Calculations on CdSiSbAs in I212121, orthorhombic with HSE12 yield an electron effective mass m* of 0.09 m₀.

Calculations on Sr2ScBiO6 (strontium scandium bismuth oxide) in P21/c, monoclinic with GGA-PBEsol yield an electron effective mass m* of 0.65 m₀.

Calculations on Ca6SeTe5 in C2/m, monoclinic with HSE06 hybrid DFT (remark: doubtful) yield an electron effective mass m* of 0.35 m₀.

Calculations on Li2AcBS4 in I-42m with GGA-PBEsol yield an electron effective mass m* of 0.45 m₀.

With DFT-LDA, we obtain for a nanosheet of CaMgSbI in R-3m, rhombohedral (2-layer) an electron effective mass m* of 0.27 m₀.

With r2SCAN+D3(BJ), we obtain for Ca2Mn3ReO16 (calcium manganese rhenium oxide) in Cm, monoclinic an electron effective mass m* of 2.38 m₀.

Calculations on InAl2AsSb2 in Imm2, orthorhombic with WC yield an electron effective mass m* of 0.05 m₀.

Calculations on intermetallic CsRbCdPb in Ama2, orthorhombic with EV93 yield an electron effective mass m* of 0.18 m₀.

With GGA-PBEsol, we obtain for Ca2Pd2TeSeO12 in C2 an electron effective mass m* of 2.66 m₀.

With GGA-PBEsol, we obtain for ordered In0.1Ga0.5Al0.4P0.6Sb0.4 in C2, monoclinic (remark: doubtful) an electron effective mass m* of 0.11 m₀.

Calculations on Na8Mo2N4SO3 in P1, triclinic with GGA-PBEsol yield an electron effective mass m* of 0.89 m₀.

With TM, we obtain for AlInGe2O7 in Imma an electron effective mass m* of 0.24 m₀.

With r2SCAN meta-GGA, we obtain for Al2Ga4P5As in P1, triclinic an electron effective mass m* of 0.41 m₀.

Calculations on RbMnCl3 (rubidium manganese chloride) in P4/mbm, tetragonal with GGA-PBEsol (remark: not the ground state; doubtful) yield an electron effective mass m* of 1.16 m₀.

Calculations on a nanosheet of BaBi2O4 (barium bismuth oxide) in R-3m, rhombohedral (2-layer) with r2SCAN+rVV10 yield an electron effective mass m* of 1.47 m₀.

With DFT-LDA, we obtain for a sheet of TiP2S6 in R3 (2 layers) an electron effective mass m* of 2.73 m₀.